{"compound": "tetragonal PbTiO3", "space_group": "P4mm", "system": "Si substituting for Pb, 1 in 8", "method": "HSE", "remark": "doubtful", "calculated largest spacing between adjacent energy levels near the Fermi level [eV]": 1.668}
{"compound": "Fe2NaK3O8", "space_group": "P-3m1, No. 164", "method": "r²SCAN", "calculated largest spacing between adjacent energy levels near the Fermi level [eV]": 1.650, "calculated gap between the highest occupied and lowest unoccupied levels [eV]": 1.650}
{"compound": "InPt3", "space_group": "P6_3/mmc, No. 194", "system": "neutral Pt antisite on the In site (Pt(In)), 24-atom host supercell, In-rich regime", "method": "PET-OMat-S (machine-learned potential)", "E_form [eV]": 2.11}
{"compound": "Ag2ClF2", "space_group": "Fddd, No. 70", "system": "(001) face, d_slab = 4.7 Å", "method": "r²SCAN", "near-Fermi-level density of states (DOS, window half-width ≈ 0.2 eV) [states/eV per atom]": 0.445}
{"compound": "Ru3W", "space_group": "I4/mmm, No. 139", "method": "GGA-PBEsol", "elastic stiffness constant C13 [GPa]": 248.3, "elastic stiffness constant C33 [GPa]": 519.0, "elastic stiffness constant C44 [GPa]": 235.2, "VRH Poisson's ratio": 0.267, "longitudinal wave velocity of the polycrystalline aggregate [km s⁻¹]": 6.360, "transverse wave speed c_T in a polycrystalline solid [km s⁻¹]": 3.588}
{"compound": "Ba3Lu2O6", "space_group": "I4/mmm", "method": "MACE-MPA-0+D3(BJ) (machine-learned potential)", "ΔE_f [eV per atom]": -3.26}
{"compound": "RuNbK2O6", "space_group": "Fm-3m, No. 225", "system": "neutral missing Ru atom (V(Ru)), 40-atom host supercell", "method": "GGA-PBEsol", "remark": "doubtful", "near-Fermi-level density of states (DOS, window half-width ≈ 0.4 eV) [states/eV per atom]": 0.488}
{"compound": "Al2CuPd2Y3Mg", "space_group": "Amm2, No. 38", "system": "(010) face, d_slab = 6.2 Å", "method": "r²SCAN+rVV10", "near-Fermi-level density of states (DOS, window half-width ≈ 0.2 eV) [states/eV per atom]": 0.692}
{"compound": "Ta2VRu5", "space_group": "Pbam", "system": "neutral Ta-on-V antisite, 32-atom cell, from the pure elements", "method": "PET-MAD-S 1.6 (machine-learned potential)", "E_form [eV]": -0.18}
{"compound": "In4Ni3", "space_group": "C2/m, No. 12", "method": "BLYP", "near-Fermi-level density of states (DOS, window half-width ≈ 0.2 eV) [states/eV per atom]": 0.525}
{"compound": "CoCu4Al5", "space_group": "C2/m", "system": "(100) surface, 5.0 Å film", "method": "HSE", "remark": "doubtful: it includes the strain energy of another functional's geometry", "specific surface energy [J m-2]": 1.61}
{"compound": "Au4Ba3", "space_group": "Immm, No. 71", "system": "(010) face, d_slab = 11.7 Å", "method": "r²SCAN+D3(BJ)", "calculated band gap E_g [eV]": 0.00}
{"compound": "Mo5Nb4Ta", "space_group": "P4/mmm, No. 123", "system": "(110) face, d_slab = 4.5 Å", "method": "GGA-PBEsol", "specific surface energy [J m-2]": 2.89}
{"compound": "GaZr3N", "space_group": "Cmcm, No. 63", "method": "LDA", "near-Fermi-level density of states (DOS, window half-width ≈ 0.4 eV) [states/eV per atom]": 0.620}
{"compound": "Ga3AlSb4", "space_group": "Pm", "system": "Cd substituting for Al, 1 in 4", "method": "r²SCAN+rVV10", "substitutional energy [eV]": 0.78}
{"compound": "Ir3Ti3Si2Ge", "space_group": "P-6, No. 174", "method": "MS-PBEl", "remark": "doubtful: it includes the strain energy of another functional's geometry", "mixing enthalpy with respect to P-62m TiIrGe and P-62m TiIrSi [meV atom⁻¹]": -14.16}
{"compound": "Ga4Mn3", "space_group": "R-3m, No. 166", "system": "(10-11) face, d_slab = 7.1 Å", "method": "HSE", "near-Fermi-level density of states (DOS, window half-width ≈ 0.2 eV) [states/eV per atom]": 0.255, "spin polarisation near the Fermi level [%]": -6.17, "maximum local spin moment [Bohr magnetons]": 4.188}
{"compound": "Hf4C3", "space_group": "R-3m, No. 166", "method": "MS-B86bl", "near-Fermi-level density of states (DOS, window half-width ≈ 0.2 eV) [states/eV per atom]": 0.373}
{"compound": "CuRaB2O5", "space_group": "C2, No. 5", "system": "neutral interstitial Cu (Cu(i)), 27-atom host supercell", "method": "r²SCAN", "calculated largest spacing between adjacent energy levels near the Fermi level [eV]": 1.513, "calculated gap between the highest occupied and lowest unoccupied levels [eV]": 0.000}
{"compound": "Mg2VBr6", "space_group": "C2/m", "system": "sheet, 2 layers", "method": "rev-vdW-DF2", "calculated band gap E_g [eV]": 1.34}
{"compound": "Al2CuPtRu2", "space_group": "P4/mmm, No. 123", "system": "(110) face, d_slab = 8.5 Å", "method": "PET-MAD-S 1.6 (machine-learned potential)", "specific surface energy [J m-2]": 1.98}
{"compound": "Cu2Ni3Ca", "space_group": "P6/mmm, No. 191", "system": "Ni-site Co (Co(Ni)), 1 out of 18", "method": "r²SCAN", "near-Fermi-level density of states (DOS, window half-width ≈ 0.4 eV) [states/eV per atom]": 0.806, "spin polarisation near the Fermi level [%]": -32.90, "maximum local spin moment [Bohr magnetons]": 1.885}
{"compound": "MgSc5Ir4", "space_group": "P4/mmm", "system": "(110) surface, 6.6 Å film", "method": "HSE", "calculated band gap E_g [eV]": 0.00}
{"compound": "SnFr2I4", "space_group": "I4/mmm, No. 139", "system": "(100) face, d_slab = 12.3 Å", "method": "PET-MAD-S 1.6 (machine-learned potential)", "specific surface energy [J m-2]": 0.13}